Simulation summary

HfZrO4 (space group Pc), P migration by the interstitial mechanism, an ordered alloy, path: the lowest for long-range travel along one line, charge -1 / DFT-PBEsol (remark: a rival form or path lies close; not checked against measurements) / pressure derivative of the migration barrier, dE_m/dP: 2.4 Å3 / rate of change of the diffusion barrier with equibiaxial tensile strain in the (001) plane: -74 meV/% / dE_m/dε (uniaxial stress ∥ [100], tensile ε > 0): -34 meV/%
the gas-phase dissociative electron attachment e⁻ + MoH(CO)5 → MoH(CO)4⁻ + CO / PBE0-D3(BJ)//ωB97X-D3(BJ) (remark: not checked against measurements) / thermochemical threshold at 0 K: -1.40 eV
reaction cyclo[C(CH3)(SiH)CHCHCHCH]* → (MeCp)* + SiH* on Sc/Si-terminated ScSi(010) (axes c < a < b) / optB88-vdW//rev-vdW-DF2 (remark: the same calculation in rev-vdW-DF2 missed its lab check; the program warned about an electronic state) / activation energy from the adsorbed reactant: 0.27 eV
CH3CHCH on Mo(110) / RPBE//rev-vdW-DF2 (remark: the same calculation in rev-vdW-DF2 missed its lab check; some starts fell apart, so it may be short-lived) / formation energy ΔE_f with respect to gaseous CH4 and H2: 2.43 eV